Simulation summary

Compound & System & Theory & Principal ¹⁴N hyperfine value (smallest in size) [MHz] & Principal ¹⁴N hyperfine value (middle in size) [MHz] & Principal ¹⁴N hyperfine value (largest in size) [MHz] & Core-polarization part of the isotropic ¹⁴N hyperfine coupling [MHz] \\
\hline
c-BN & pair made of a B vacancy and an O atom occupying a N lattice site ($\mathrm{V_{B}}$–$\mathrm{O_{N}}$), charge -1, spin 1/2, about Cs symmetry, nucleus: N with 4 B at 1.56 to 1.59 Å, 2.44 Å from the atom with the most spin, mean of 2 alike & HSE06 & 5.08 & 5.14 & 12.6 & -2.27 \\
wurtzite AlN & pair made of H in an interstitial position and a Ca atom occupying an Al lattice site ($\mathrm{H_{i}}$–$\mathrm{Ca_{Al}}$), charge +1, spin 1/2, about C1 symmetry, nucleus: N with 3 Al at 1.90 to 1.94 Å and 1 Ca at 2.24 Å, with the most spin & HSE06 & -12.9 & -13.0 & 94.4 & -35.5 \\